At the r2SCAN+rVV10 level, hydroxylated rutile SnO2(110), with 4.7 terminal OH and 4.7 bridging OH per nm², after adsorbing 0.8 HCl per nm² (1.29 nm² surface cell) (remark: from a provisional projection; sensitive to the slab's thickness) shows a mean Cl-Sn ICOHP for added chlorine bonded to 1 Sn of -4.31 eV and a mean ICOBI per Cl–Sn bond, added Cl with 1 Sn neighbours of 0.56.